Simulation summary

Within r2SCAN+U+rVV10 shifted to the HSE06 gap, Cl2IMnTl (#11) is found to have an onset of direct absorption at 1 per μm of 4.23 eV, a computed onset above band gap of 0.12 eV, an onset of direct absorption at 10 per μm of 4.34 eV, a direct absorption at 589 nm of 0.00 per μm and an efficiency of an ideal solar cell 0.5 μm thick by direct absorption of 0.0 %. C14H12FNO2 (Pc) was studied in r2SCAN + SOC, where its valence spin splitting equals 0.00 meV and its conduction spin splitting equals 0.00 meV. ErPaMoO6 (P42nm) was studied in DFT (r2SCAN), where its hole mass (in the ab plane) equals 17 m_e and its hole mass (along c) equals 11 m_e. C10H8N2O2S2Sn (P-1) was studied in r2SCAN+rVV10, where its field gradient Vzz (Sn) equals -24.3 ×10²¹ V/m² and its field gradient's asymmetry (Sn) equals 0.51. CrGa2O8Sb (#65) was studied in r2SCAN+U shifted to the HSE06 gap, where its refractive index at 589 nm (along a) equals 4.03, its refractive index at 589 nm (along b) equals 2.84 and its refractive index at 589 nm (along c) equals 3.43. Ga2H2O9STe (#11) was studied in r2SCAN+rVV10, where its quadrupole coupling size (S) equals 5.32 MHz and its highest NQR line (S) equals 2.85 MHz. Within r2SCAN+U shifted to the HSE06 gap, CaYMo2O6 (Pm) is found to have a refractive index at long wavelengths of 2.32, an electronic permittivity of 5.38, a refractive index at 589 nm of 2.22, a birefringence at long wavelengths of 0.240, a birefringence at 589 nm of 0.679 and an onset of direct absorption at 1 per μm of 1.54 eV. Within r2SCAN+U+rVV10, Cl6In3V (#14) is found to have a magnetisation of 0.088 T. C9H12Cl2CuN4 (#2) was studied in hybrid DFT (HSE06), where its computed least direct gap equals 3.26 eV. Within DFT (r2SCAN), O12PbY6 (#2) is found to have an effective density of valence states at 300 K of 1.9e+20 per cm³, a distance to the next valence band of its spin of 0.00 eV and a distance to the valence top of the other spin of 0.03 eV. Y2SnS4 (Fd-3m) was studied in r2SCAN+rVV10, where its energy above hull equals 93 meV/atom, its cohesive energy equals 5.28 eV/atom, its density equals 3.71 g/cm³ and its formation energy with spin-orbit coupling equals -1.786 eV/atom. Cs2Cu2Se4Ti (#132) was studied in r2SCAN+rVV10, where its mean electron mass equals 1.00 electron masses. Within DFT (r2SCAN), LaSiTi (#129) is found to have a mean Bader basin volume (La) of 26.8 Å³, a mean Bader basin volume (Ti) of 13.5 Å³ and a mean Bader basin volume (Si) of 29.9 Å³. Within DFT (r2SCAN), Ga2MnNb (#123) is found to have a nearest neighbours (Mn–Ga) of 2.78 Å and a nearest neighbours (Nb–Ga) of 2.78 Å. Sc5InAl4 (P4/mmm) was studied in DFT (r2SCAN), where its width of hyperbolic range equals 0.00 eV and its mean interband ε2 from 800 to 2500 nm equals 25. HfRh (Immm) was studied in DFT (r2SCAN), where its states at the Fermi level per eV per atom of its element (Hf 5d) equals 0.48 and its states at the Fermi level per eV per atom of its element (Rh 4d) equals 0.19.